formula; system; method; C-Ga distance at the transition state (a bond that the reaction forms) [Å]; H-N distance at the transition state (a bond that the reaction forms) [Å]; C-H distance at the transition state (a bond that the reaction breaks) [Å]; lower bound on the transition state's imaginary frequency [cm-1]
clean GaN(000-1) 2x2, Ga adatom model; "reaction CH4(g) → CH3* + H* (dissociative adsorption; CH3 goes to the Ga adatom and H to the N rest atom) at an adatom and the nearest rest atom (bare Ga and bare N), surface supercell of 1.05 nm²"; r2SCAN+rVV10; 2.31; 1.45; 1.38; 1449